Computed values

HSE06+D3 predicts that BaLi2GeTe4 (I-42m, No. 121) has an energy of formation of -1.02 eV/atom.
r2SCAN gives NiLaGe3 (I4mm, No. 107) a bulk modulus of 99 GPa.
HSE06 gives RuCu7Bi7SrO8Se8 (Pm, No. 6) a theoretical band gap of 0.58 eV.
r2SCAN gives the (001) Zr3Th7O20 surface (P-1, No. 2) an ionization energy of 5.99 eV.
r2SCAN+rVV10 predicts that InScSe2 (R3m, No. 160) has a density of 5.26 g/cm³ and a cohesive energy of 4.42 eV/atom.
LAK gives Zr3Ca2O8 (P-1, No. 2) a volume of 13.7 Å³/atom.
r2SCANh predicts that Zn12Mg4AcNaN12 (P1, No. 1) has a volume of 12.1 Å³/atom.
r2SCAN gives the (113) W7Ti surface (P4/mmm, No. 123) a work function of 4.42 eV.